Simulation summary

VWMo(113) slab (Fmm2) by DFT-r2SCAN -> surface energy σ 3.17 J/m^2